DFT results

Calculations on Ga$_3$Te$_2$S (P-3m1, #164) (P3m1 order with 17% unlike pairs) with DFT (LDA) (remark: doubtful: it includes the strain energy of another functional's geometry) yield a formation energy per atom of -0.27 eV per atom.